[r²SCAN on HSE06 geometries] monoclinic zirconium(IV) oxide (space group P21/c), oxygen-site carbon, charge +3, spin 1/2, on the O site with 3 Zr at a mean 2.09 Å, about C1 symmetry, nucleus: Zr with 6 O at 2.03 to 2.32 Å and 1 C at 2.48 Å, 2.48 Å from the atom with the most spin (remark: the isotropic part lacks core polarization; in a test radical the isotropic part was over 25% off the all-electron value): axial ⁹¹Zr hyperfine coupling b (A∥ = a + 2b) = -7.25 MHz